{"compound": "Sr5Ni2O4Cl6", "space_group": "I4/mmm", "method": "DFT (r2SCAN)", "largest atomic moment [μB]": 1.53, "magnetisation [T]": 0.00}